Computed values

| compound | space group | theory | remark | result |
|---|---|---|---|---|
| YCo₄Au₃O₁₂ | Im-3 | r2SCAN+U | - | Co–O nearest-neighbor distance 1.93 Å; Au–O nearest-neighbor distance 2.00 Å; Y–O nearest-neighbor distance 2.49 Å |
| ZrTiO4 | P21/c | r2SCAN | - | average QTAIM charge of Zr 2.71 e; average QTAIM charge of Ti 2.38 e; average QTAIM charge of O -1.27 e |
| Sr₂PdAuP₂ | P-6m2 | r2SCAN | - | Vzz at the Sr nucleus -2.03 ×10²¹ V/m²; η of the EFG at Sr 0.00; absolute value of the nuclear quadrupole coupling constant of strontium 15.0 MHz; position of the highest-frequency peak in the strontium NQR spectrum 2.49 MHz |
| C7H11NO3S | Cc | HSE06 | - | calculated band gap 6.78 eV |
| SrZn₃Sb₃ | R-3 | r2SCAN+rVV10 | metallic, and in good metals electrons carry most of the heat | Pugh's ratio B/G 2.73; vl 3.17 km s⁻¹; S-wave velocity VS 1.57 km s⁻¹; Debye-averaged speed of sound 1.76 km s⁻¹; Debye temperature 174 K; κL,min 0.39 W/mK |
| Mg₂InAl | I4/mmm | r2SCAN | - | calculated band gap 0.00 eV |
| Y3Au4Al2 | Amm2 | r2SCAN | - | rigidity modulus 26.8 GPa; modulus of elasticity 74.0 GPa; Poisson ratio (ν) 0.38; mass per unit volume 9.75 g/cm3; hydrostatic bulk modulus 103 GPa; universal anisotropy index A^U 6.9 |
| Ti₃Sn | Pm-3m | r2SCAN | - | lightness in the CIE L*a*b* color space 79; a* value -2; b* value 5; chroma C* 6 |